Computed values

## ZnO, pair made of a nitrogen atom occupying an oxygen lattice site and a sodium atom occupying a zinc lattice site, C1-symmetric defect with net charge +2
r²SCAN results
N-O bond distance at the defect site: 1.256 Å
net spin magnetic moment: 2 μ_B

## a-Ga-Zn-O (cation ratio Ga:Zn = 1:1), O atom (bonded to 2 Ga and 1 Zn; 3.80 Å from the defect) at an O vacancy (charge 0; the missing O was bonded to 1 Ga and 2 Zn; nearest metals Ga at 1.4 Å, Zn at 1.5 Å, Zn at 1.8 Å, Ga at 3.3 Å and Ga at 3.4 Å)
r²SCAN results
remark: such values missed their lab check; a learned potential made the glass
oxygen-17 quadrupolar coupling C_Q: 6.06 MHz
quadrupolar asymmetry: 0.56

## α-cristobalite SiO2(101) surface with 4.9 NH2 groups per nm², etch step (*O)3SiF + H2O(g) → (*O)2SiF(OH) + *OH (H2O breaking the Si-O back bond), in-plane cell area of 1.63 nm²
HSE06-D3(BJ)//r2SCAN+rVV10 with a CCSD(T) cluster correction results
remark: r2SCAN+rVV10 missed its lab check on barriers; the surface is metastable, as it has a lower form
reaction barrier measured from the adsorbed initial state: 1.65 eV
saddle-point energy relative to the separated-reactant asymptote: 1.17 eV
reverse barrier height: 1.22 eV

## zinc-blende Si0.5Ge0.5, pair made of a gallium atom occupying a silicon lattice site and a hydrogen interstitial defect, an ordered alloy, charge -1, spin 1/2, about Cs symmetry, nucleus: Ge with 4 Si at 2.39 to 2.40 Å, 5.8 Å from the atom with the most spin, mean of 2 alike
PBEsol on HSE06 geometries results
remark: this charge is never the stable one; probably depends on the cell's size
N↑ − N↓ in the atom's Voronoi cell: 0.009 electrons

## silicon dangling bond back-bonded to three oxygen atoms near the interface of SiO2 with Si0.75Ge0.25(001) coherently strained to Si, 3.6 Å into the amorphous SiO2 from interface 2, total charge 0, reaction: Si• + HF → Si-F + H
HISS results
remark: one path at one site in one model; not checked against measurements
E(separated products) − E(separated reactants): -1.14 eV

## HfO2 (Pca2_1, no. 29), pair made of an yttrium atom occupying a hafnium lattice site and a hydrogen interstitial defect, charge -2, C1 symmetry, local vibrational mode: the 2nd highest of 3
PBEsol at r2SCAN's lattice results
vibrational wavenumber in the harmonic approximation using a cell with 96 sites and a single k point: 1221 cm^-1

## the first intermediate in the aqueous cleavage of the Si-N bond of Si(OSiH3)(NH2)2-NHSiH3 (a cluster model of silicon oxynitride) by F⁻ with NH4⁺, 3 further explicit waters, etchant at 1 mol/L, its parts already together, associative path; at this point: adduct
ωB97M-V/SMD//B3LYP-D4 results
WBI of the Si–N bond to the leaving group: 0.74
IAO partial charge of the central Si: 1.78 e
IAO partial charge of the leaving nitrogen atom: -1.18 e
Si-F WBO (newly formed bond): 0.42

## InGaZnO4 (amorphous, low density, 5.53 g/cm³), O vacancy with one H 2.3 Å away (charge 0; as H on metal; the missing O was bonded to 1 Ga and 2 Zn; the metals nearest to the vacant site are Ga at 1.6 Å, Zn at 2.0 Å, Zn at 2.7 Å, Ga at 3.0 Å and Ga at 3.7 Å)
HSE06 results
remark: not checked against measurements; a learned potential made the glass; the structure isn't a minimum in HSE06; it may ionize in a larger cell
Eq − ½(E_(q−1) + E_(q+1)) (> 0: charge state q never stable): 1.21 eV

## MgO, pair made of a gallium atom occupying a magnesium lattice site and a gallium atom occupying a magnesium lattice site, charge state 0
r²SCAN results
average net Bader charge of 2 oxygen atoms at a distance of 1.6 Å from the defect centre: -1.55 e
average net Bader charge of 2 oxygen atoms at a distance of 2.6 Å from the defect centre: -1.59 e
average net Bader charge of 2 oxygen atoms at a distance of 2.7 Å from the defect centre: -1.63 e
average net Bader charge of 2 oxygen atoms at a distance of 3.4 Å from the defect centre: -1.60 e
average net Bader charge of 2 oxygen atoms at a distance of 3.5 Å from the defect centre: -1.63 e
average net Bader charge of 3 magnesium atoms at a distance of 3.9 Å from the defect centre: 1.68 e

## ordered Hf0.5Zr0.5O2 (Pc, no. 7), pair made of a scandium atom occupying a hafnium lattice site and an yttrium atom occupying a zirconium lattice site, alloy with ordered site occupancies, energetically preferred defect structure taken separately for each charge
DD-r2SCAN results
remark: the pair may not be bound; not checked against measurements
V_rel (q = -2, EF = VBM): 8.1 Å³
relaxation volume ΔV_rel of the -2 charge state, Fermi energy at the conduction band edge: 3.7 Å³
linear strain dependence of the formation energy under in-plane biaxial tension on (001), defect charge -2, Fermi level pinned at the valence band edge: -132 meV/%
first derivative of the defect formation energy with respect to tensile strain, [100] uniaxial stress, q = -2, Fermi level pinned at the top of the valence band: 13 meV/%

## bare p(2x2) Ge(100) slab with buckled Ge–Ge dimers, band of the skeletal bend at Ge bonded to three Ge and N (one mode per cell) at the reacting site after the step Hf(NEtMe)4 → Hf(NEtMe)3* + NEtMe*, simulation cell of 1.3 nm²
r2SCAN+rVV10 results
remark: the product may have lower forms
weight of the assigned motion in the band: 26 %

## H2O* → OH* + H* on Ru(0001) at a MeCp precoverage of 1.9 nm⁻², A = 1.59 nm²
harmonic transition-state theory on rev-vdW-DF2 results
remark: this method missed its lab check on clean surfaces' barriers
log10(kf/s⁻¹) at 200 °C: 7.5
log10(kf/s⁻¹) at 300 °C: 8.4
log10(kf/s⁻¹) at 400 °C: 9.0
log10 of the reverse reaction rate per site in s⁻¹ at unit coverages and 300 °C: 2.3

## an adlayer of atomic P on Al-terminated NiAl(100), 1.0 nm² cell
rev-vdW-DF2 results
remark: not checked against measurements
average formation energy per adsorbate with respect to PH3 and H2 gases, 14.1 adsorbates/nm²: -0.64 eV

## reaction ZrHCpCl2* → ZrCpCl2* + H* on Al-terminated D023-ZrAl3(110)
rev-vdW-DF2 results
remark: this method missed its lab check
activation barrier relative to the adsorbed reactant: 0.43 eV

## Mn_Mo with adjacent adsorbed H in monolayer 2H-MoTe2 without substrate
HSE06 results
remark: the same atoms are lower as another defect; may be a broken-symmetry spin state; such sites, shapes and spins missed their lab check
total spin magnetization for charge state +1: 1 μ_B
total spin magnetization for charge state 0: 2 μ_B
total spin magnetization for charge state -1: 3 μ_B
total spin magnetization for charge state -2: 4 μ_B

## interstitial oxygen in amorphous In2O3, at a site where it sits at charge 0 as a peroxide ion, one O bonded to In at 2.17, 2.46 and 2.46 Å, the other O to In at 2.12 and 2.22 Å, EF at the CBM, referenced to ½O2
HSE06 results
remark: a learned potential made the glass; not checked against measurements, and a related check on crystals missed; a single hole may be bound too weakly; one site in one model; may include the glass's own relaxation
E_f (q = -1): 0.46 eV

## hydroxylated ZrO2(001) of the monoclinic phase, with 7.5 bridging OH groups per nm², reaction O-H* + O-Zr(C5H5)(NMe2)2* → (O)2Zr(C5H5)(NMe2)* + HNMe2 (later ligand exchange; following O-H* + ZrCp(NMe2)3 → O-Zr(C5H5)(NMe2)2* + HNMe2; the grafted Zr is bonded to two O and one OH of the surface), simulation cell of area 1.07 nm²
HSE06-D3(BJ)//r2SCAN+rVV10 results
calculated electronic gap of the thin slab model with its surface states prior to the reaction step: 4.01 eV
E_HOMO (slab, vs. vacuum, before reaction): -5.85 eV
E_LUMO of the slab vs. vacuum (before the step): -1.84 eV
calculated HOMO–LUMO gap of the thin slab after reaction (including surface states, any gaseous by-product removed): 4.14 eV
post-reaction HOMO level of the slab relative to E_vac (any gaseous by-product removed): -5.95 eV
slab LUMO energy relative to vacuum after the reaction step (any gaseous product removed): -1.81 eV

## B-O bond cleavage in the borosilicate glass cluster model BF2-OSi(OH)3 by two HF molecules in aqueous solution, microsolvated by 3 additional H2O, c(preassociated etchant) = 1 mol/L, associative path
ωB97M-V/SMD//B3LYP-D4 results
remark: this method missed its lab check
Gibbs free energy of association of the separated reactants into the reactant complex at 25 °C: 16.5 kJ/mol
Gibbs free energy of the first transition state (B-F bond formation and 3 H transfers) relative to the separated reactants at 25 °C: 16.6 kJ/mol
ΔG(INT1, adduct) at 25 °C relative to separated reactants: -36.1 kJ/mol
relative Gibbs energy of the adduct INT2 (25 °C, separated reactants as zero): -24.1 kJ/mol
relative Gibbs energy of the post-reaction complex (25 °C, separated reactants as zero): -59.9 kJ/mol

## the reactant complex of the gas-phase protolysis Ta(CH3O)I4 + CH3OH → Ta(CH3O)2I3 + HI, singlet
ωB97X-D3(BJ) results
d(H–I) for the bond formed by the reaction: 2.73 Å
MBO(H–I) for the bond formed during the reaction: 0.03

## GaSb (F-43m) with Zn on 6.25% of the Ga sites (1.1×10²¹ cm⁻³), periodic array of neutral dopants, at the undoped r2SCAN+rVV10 lattice, no spin-orbit coupling
r²SCAN results
remark: the same calculation in HSE06 missed its lab check
calculated bandgap shift of the undoped host with the same number of holes and a uniform compensating background: 0.001 eV
upward shift of the absorption onset energy (pristine host, same hole density, uniform neutralising background): 0.710 eV
optical effective mass for the same hole doping modelled by a uniform neutralising background instead of dopants: 0.350 m0
unscreened plasma frequency ħω_p (undoped host, same hole density, compensating jellium): 2.08 eV

## H2O* + O* → 2 OH* step on the (111) surface of Rh, precovered with 11.9 O per nm², A = 1.01 nm²
rev-vdW-DF2 results
remark: the layer rearranges into a higher form than its reference, and a lower one may exist
TS O···H distance (bond cleavage): 1.22 Å
r(H···O) of the newly forming bond in the transition structure: 1.21 Å
imaginary frequency of the transition state (magnitude, rigid slab): 803 cm^-1
transition-state net Bader charge of the adsorbate: -0.66 e
ZPVE correction to the forward barrier height: -0.11 eV

## V_O–F pair near the Al2O3/Al0.25Ga0.75N(0001) heterointerface, depth 1.1 Å in a-Al2O3 from interface 2 with the N face (000-1) of Al0.25Ga0.75N
HSE06 results
remark: one site in one model
net spin polarization N↑ − N↓ in charge state +1: 0.00 μ_B
shortest interatomic distance from the F atom to a bonded neighbour, Al, charge state +1: 1.767 Å
q_IAO(F), charge state +1: -0.47 e

## a-Al2O3 with an areal fluorine density of 7.2×10¹⁴ cm⁻², ligand transfer F* + SiCl2(CH3)2 → Cl* + SiFCl(CH3)2, which hands Cl to a top Al atom (originally bonded to 2 O and 2 F), cell area 1.11 nm²
RPBE//r2SCAN+rVV10 results
remark: not checked against measurements; one patch of a glass that a learned potential made; the surface is metastable, as it has a lower form
energy of the lowest-energy bound state located relative to the separated reactants: -0.42 eV
reaction energy from the most stable bound state found to the separated products: 0.30 eV

## CdS (F-43m, no. 216), tensile loading in the [100] direction, uniaxial stress state
r²SCAN results
volume strain εV in tension at ε = 1%: 0.1 %
volume strain εV in tension at ε = 2.5%: 0.3 %
volume strain εV in tension at ε = 5%: 0.6 %
volume strain εV in tension at ε = 7.5%: 0.9 %
volume strain εV in tension at ε = 10%: 1.2 %
volume strain εV in tension at ε = 12.5%: 1.6 %

## cassiterite (SnO2), nitrogen interstitial defect, in the lowest-energy configuration along its migration path
PBEsol results
remark: not checked against measurements
P_min (q = +3, EF at VBM), lowest principal value of the elastic dipole tensor Pij (P > 0 for expansion): 6.9 eV
intermediate principal component of the defect elastic dipole in charge state +3, Fermi energy at the valence-band maximum, positive for a defect that expands the host: 14.3 eV
maximum eigenvalue of the elastic dipole tensor Pij for q = +3 and EF = E_VBM (positive = expansive): 17.3 eV

## bulk Y2O3 (Ia-3), etch reaction 1/2 Y2O3(s) + 3 HCl(g) + en(g) → YCl3(en)(g) + 1.5 H2O(g) (en = ethylenediamine)
RPBE//r2SCAN+rVV10 results
remark: only r2SCAN+rVV10 has a lab check's verdict
energy change of the overall reaction per etched atom: -1.60 eV

## amorphous In-Ga-Zn oxide (In:Ga:Zn = 2:3:1), In atom (bonded to 6 O; to 5 O without the defect; 3.56 Å from the defect) at an O vacancy with one H 2.1 Å away (charge -1; as H on metal; the missing O was bonded to 1 In and 2 Ga; the metals nearest to the vacant site are Ga at 1.6 Å, Ga at 1.6 Å, In at 2.3 Å, Ga at 3.5 Å and Ga at 3.8 Å)
LAK on r2SCAN geometries results
remark: such values missed their lab check, which had only other elements; a learned potential made the glass; metals trap two of the electrons, and in HSE06 such forms are almost never as stable as charge +1
¹¹⁵In C_Q: -323 MHz

## Ag (Fm-3m, no. 225), interstitial C atom at a coherent twin interface on the (111) plane, vs. its ground-state site in the bulk crystal
r2SCAN (VASP) results
remark: not checked against measurements
relative energy of the site adjacent to 3 silver atoms at a distance of 0.0 Å from the middle of the fault: 0.609 eV
relative energy of the site adjacent to 6 silver atoms at a distance of 1.2 Å from the middle of the fault: -0.091 eV
relative energy of the site adjacent to 6 silver atoms at a distance of 3.6 Å from the middle of the fault: 0.000 eV

## reaction Ti(CH3CH(CH3)O)2* → Ti(CH3CH(CH3)O)(CH3C(CH3)O)* + H* on Si/Ti-terminated C54-TiSi2(131) (axes a < b < c)
RPBE//rev-vdW-DF2 results
remark: the barrier may be too low, as DFT didn't follow the whole path
activation barrier relative to the adsorbed reactant: 1.11 eV

## Mo (Im-3m, no. 229), Al_Mo–S_Mo defect pair, 108 sites, pair separation 5.11 Å, site-to-site distance 5.23 Å, zero shared host neighbours
r²SCAN results
V_rel(pair) − ΣV_rel(isolated defects): 0.0 Å³
largest shift in position of any host atom: 0.04 Å
Al Bader charge: 1.05 e
nearest Al–Mo separation: 2.75 Å
off-center displacement of Al: 0.02 Å
S Bader charge: -1.03 e

## 1H-MoTe2 monolayer, free-standing, with one top-side Te point vacancy and one Sc atom
r2SCAN+rVV10 results
remark: not checked against measurements
Ea for penetration of the sheet from above, from the landing site: 3.39 eV
Eb(bottom→top) through the sheet, referenced to the landing site: 0.35 eV

## dangling bond on a Ge atom back-bonded to three Ge atoms, with Cl added, near the interface between GeO2 and Ge(001), 0.8 Å deep in Ge, measured from interface 1
HSE06 results
remark: one site in one model; shallow levels aren't counted; a lower structure may be missing
Fermi-level-independent charge state within the band gap of Ge: 0.00 e